Within rev-vdW-DF2, H₂ adsorbed on the Al/Ru-terminated RuAl(110) surface (remark: this method missed its lab check on binding energies) is found to have an adsorption Gibbs free energy ΔG_ads(T, p) at T = 200 °C and p = 10 Pa, harmonic approximation of 0.16 eV, an adsorption Gibbs free energy ΔG_ads(T, p) at T = 300 °C and p = 10 Pa, harmonic approximation of 0.35 eV and an adsorption Gibbs free energy ΔG_ads(T, p) at T = 400 °C and p = 10 Pa, harmonic approximation of 0.54 eV.

HMe-amd adsorbed on Al-terminated Ni2Al3(10-11) (HMe-amd: N,N'-dimethylacetamidine) was studied in RPBE//rev-vdW-DF2 (remark: the same calculation in rev-vdW-DF2 missed its lab check on binding energies), where its adsorption Gibbs free energy ΔG_ads(T, p) at T = 200 °C and p = 10 Pa, harmonic approximation equals 0.31 eV, its adsorption Gibbs free energy ΔG_ads(T, p) at T = 300 °C and p = 10 Pa, harmonic approximation equals 0.64 eV and its adsorption Gibbs free energy ΔG_ads(T, p) at T = 400 °C and p = 10 Pa, harmonic approximation equals 0.96 eV.

Within r²SCAN+rVV10//rev-vdW-DF2, NH₃ on Rh(100) (remark: the same calculation in rev-vdW-DF2 missed its lab check on binding energies) is found to have an adsorption Gibbs free energy ΔG_ads(T, p) at T = 200 °C and p = 10 Pa, harmonic approximation of -0.20 eV, an adsorption Gibbs free energy ΔG_ads(T, p) at T = 300 °C and p = 10 Pa, harmonic approximation of 0.01 eV and an adsorption Gibbs free energy ΔG_ads(T, p) at T = 400 °C and p = 10 Pa, harmonic approximation of 0.22 eV.

Within rev-vdW-DF2, CH₃C(CH₃)O on Pt(111) (remark: this method missed its lab check on binding energies) is found to have an adsorption Gibbs free energy ΔG_ads(T, p) at T = 200 °C and p = 10 Pa, harmonic approximation of 0.58 eV, an adsorption Gibbs free energy ΔG_ads(T, p) at T = 300 °C and p = 10 Pa, harmonic approximation of 0.83 eV and an adsorption Gibbs free energy ΔG_ads(T, p) at T = 400 °C and p = 10 Pa, harmonic approximation of 1.08 eV.

Within r²SCAN+rVV10//rev-vdW-DF2, MoH2Cp2 adsorbed on Mo(111) (remark: the same calculation in rev-vdW-DF2 missed its lab check on binding energies; an adsorbate's ring lies on the surface, and has nearly left its metal; some starts fell apart, so it may be short-lived) is found to have an adsorption Gibbs free energy ΔG_ads(T, p) at T = 200 °C and p = 10 Pa, harmonic approximation of -4.56 eV, an adsorption Gibbs free energy ΔG_ads(T, p) at T = 300 °C and p = 10 Pa, harmonic approximation of -4.28 eV and an adsorption Gibbs free energy ΔG_ads(T, p) at T = 400 °C and p = 10 Pa, harmonic approximation of -4.01 eV.

Within rev-vdW-DF2, cyclo[CH₂CH₂CH₂CH₂CH₂CH₂] adsorbed on Mo/Si-terminated tetragonal MoSi₂(110) (remark: this method missed its lab check on binding energies) is found to have an adsorption Gibbs free energy ΔG_ads(T, p) at T = 200 °C and p = 10 Pa, harmonic approximation of 0.47 eV, an adsorption Gibbs free energy ΔG_ads(T, p) at T = 300 °C and p = 10 Pa, harmonic approximation of 0.70 eV and an adsorption Gibbs free energy ΔG_ads(T, p) at T = 400 °C and p = 10 Pa, harmonic approximation of 0.93 eV.

Within optB88-vdW//rev-vdW-DF2, CH₂CCHCCH on (010)-oriented ScSi with a mixed Sc/Si terminating layer (crystal axes chosen so that c < a < b) (remark: the same calculation in rev-vdW-DF2 missed its lab check on binding energies) is found to have an adsorption Gibbs free energy ΔG_ads(T, p) at T = 200 °C and p = 10 Pa, harmonic approximation of -2.14 eV, an adsorption Gibbs free energy ΔG_ads(T, p) at T = 300 °C and p = 10 Pa, harmonic approximation of -1.83 eV and an adsorption Gibbs free energy ΔG_ads(T, p) at T = 400 °C and p = 10 Pa, harmonic approximation of -1.52 eV.

NH3 adsorbed on Al/Cu-terminated η2-CuAl(001) (axes b < c < a) was studied in r²SCAN+rVV10//rev-vdW-DF2 (remark: the same calculation in rev-vdW-DF2 missed its lab check on binding energies), where its adsorption Gibbs free energy ΔG_ads(T, p) at T = 200 °C and p = 10 Pa, harmonic approximation equals -0.10 eV, its adsorption Gibbs free energy ΔG_ads(T, p) at T = 300 °C and p = 10 Pa, harmonic approximation equals 0.12 eV and its adsorption Gibbs free energy ΔG_ads(T, p) at T = 400 °C and p = 10 Pa, harmonic approximation equals 0.34 eV.

Within rev-vdW-DF2, AlCpI2 adsorbed on Al-terminated D023-ZrAl3(110) (remark: this method missed its lab check on binding energies; some starts fell apart, so it may be short-lived) is found to have an adsorption Gibbs free energy ΔG_ads(T, p) at T = 200 °C and p = 10 Pa, harmonic approximation of -1.10 eV, an adsorption Gibbs free energy ΔG_ads(T, p) at T = 300 °C and p = 10 Pa, harmonic approximation of -0.82 eV and an adsorption Gibbs free energy ΔG_ads(T, p) at T = 400 °C and p = 10 Pa, harmonic approximation of -0.54 eV.

SiH₂(CH₃)₂ on W(110) was studied in r²SCAN+rVV10//rev-vdW-DF2 (remark: the same calculation in rev-vdW-DF2 missed its lab check on binding energies), where its adsorption Gibbs free energy ΔG_ads(T, p) at T = 200 °C and p = 10 Pa, harmonic approximation equals -1.51 eV, its adsorption Gibbs free energy ΔG_ads(T, p) at T = 300 °C and p = 10 Pa, harmonic approximation equals -1.25 eV and its adsorption Gibbs free energy ΔG_ads(T, p) at T = 400 °C and p = 10 Pa, harmonic approximation equals -0.99 eV.

Within RPBE//rev-vdW-DF2, CHCF on Ir(100) (remark: the same calculation in rev-vdW-DF2 missed its lab check on binding energies) is found to have an adsorption Gibbs free energy ΔG_ads(T, p) at T = 200 °C and p = 10 Pa, harmonic approximation of -2.32 eV, an adsorption Gibbs free energy ΔG_ads(T, p) at T = 300 °C and p = 10 Pa, harmonic approximation of -2.05 eV and an adsorption Gibbs free energy ΔG_ads(T, p) at T = 400 °C and p = 10 Pa, harmonic approximation of -1.78 eV.